DFT results

At the rev-vdW-DF2 level, MoOCl3* + Si* → MoOCl2* + SiCl* on Mo(110) predosed to 10.7 Si per nm² (in-plane cell area 1.12 nm²) (remark: this method missed its lab check on clean surfaces' barriers; the surface itself rearranges) shows an energy of the transition state less that on the clean surface, both relative to the gas of 2.42 eV.
At the RPBE//rev-vdW-DF2 level, the reaction CH3CH(CH3)OH* → CH3CH(CH2)OH* + H* on Rh(111) precovered with 1.9 (Cp) per nm² (1.57 nm² cell) (remark: the clean surface's cell may differ in width) shows an energy of the transition state less that on the clean surface, both relative to the gas of 0.51 eV.
At the rev-vdW-DF2 level, the surface reaction HCHO* → CH2* + O* over Ir(111) at a Me-amd coverage of 2.5 per nm² (1.61 nm² cell, Me-amd: N,N'-dimethylacetamidinate) (remark: this method missed its lab check on clean surfaces' barriers; the clean surface's value is doubtful; the clean surface's cell may differ in width) shows an energy of the transition state less that on the clean surface, both relative to the gas of 0.07 eV.
According to RPBE//rev-vdW-DF2, the reaction Ru(cymene)(chd)* → Ru(cyclo[CH2CHCHCHCHCH])(cymene)* + H* on Ru(0001) precovered with 5.7 CO per nm² (1.59 nm² cell, chd: 1,3-cyclohexadiene, cymene: p-cymene) has an energy of the transition state less that on the clean surface, both relative to the gas of 0.93 eV.